Calculated properties

When NaSi2(AsO4)3 (R-3) is calculated with HSE, the computed band gap E_g is 5.67 eV.
We ran r²SCAN on Zr2ScKO2N2 (P63mc) and found that its net magnetic moment μ is 0.00 μB per atom.
When Rh15IrB16O48 (R-3) is calculated with B3LYP, the net magnetic moment μ is 0.00 μB per atom.
We ran r²SCAN on CoPt2Cu intermetallic (P4/mmm) and found that its net magnetic moment μ is 0.00 μB per atom.
When Bi2Al4O9 (Pbam) is calculated with HSE, the HSE06 Fermi surface complexity factor for electrons is 1.1, the minimum eigenvalue of the electron effective mass tensor at the HSE06 level is 0.52 m_e, the effective mass m* of electrons along the axis of largest mass from the HSE06 hybrid functional is 1.32 m_e, the minimum vertical separation between the two lowest conduction bands near the CBM (HSE06) is 0.56 eV, the assured n-type complexity factor calculated with the HSE06 hybrid functional is 1.1 and the assured DOS mass m_d* for electrons from HSE06 is 0.69 m_e.
When Li2CuSb (F-43m) is calculated with HSE, the E_form is -0.53 eV atom⁻¹.
When the (011) surface plane of MnP-type RuP is calculated with r²SCAN, the r2SCAN-calculated energy of nondissociative adsorption of H2 is -0.23 eV.
We ran the study of a defect (r2SCAN, against HSE06's band edges, with one trapped carrier's self-interaction removed) on the K interstitial in zirconium molybdenum oxide ZrMo2O8 (Pmn21) and found that its defect formation energy at mid-gap under the most favorable growth conditions is -0.64 eV and its formation energy of interstitial K at mid-gap, referenced to elemental K is -4.17 eV.
When the sodium calcium molybdenum selenide Na2CaMo6Se8 (P1) is calculated with HSE, the computed band gap E_g is 1.77 eV.
When the sodium niobium vanadium oxide Na2NbVO6 (R3) is calculated with a learned potential, on a structure that the potential relaxed and DFT didn't, the volume after relaxation with a machine-learning interatomic potential instead of DFT is 11.94 A^3/atom, the ΔE_f with both energy and relaxation from an ML potential instead of DFT is -2.522 eV atom⁻¹ and the MLP-predicted formation energy with respect to competing phases for a structure relaxed by the MLP only, without DFT is 45 meV/atom.
When Be15Sn2Ge15N32 (P1) is calculated with r2SCANh, the E_form is -0.62 eV atom⁻¹.
We ran r²SCAN on the (211) surface of RbGa3O5 (P212121) (remark: may be polar) and found that its E_surf is 0.90 J m-2.